{"formula": "Sc5Si3 on Si(001)", "xc": "r2SCAN meta-GGA", "energy per unit interface area [J m⁻²]": 0.861}
{"formula": "Fm-3m Pb(111) on P42/mnm TiO2(100)", "xc": "r²SCAN+rVV10", "shortest interfacial contact distance [Å]": 2.52, "interfacial dipole [eV]": -1.76}
{"formula": "zinc-blende AlSb (110) on a rhombohedral CuAlO₂ (011̄2) substrate", "xc": "r²SCAN+rVV10 with HSE06 band edges", "valence band step from CuAlO₂ to AlSb [eV]": 2.17, "conduction band step from CuAlO₂ to AlSb [eV]": 0.232}
{"formula": "CsCl-type YbPd (110) on top of hexagonal WC (101̄0)", "xc": "r²SCAN+rVV10", "interface separation energy [J m⁻²]": 3.16, "shortest interfacial contact distance [Å]": 2.06, "contact potential difference [eV]": -2.19}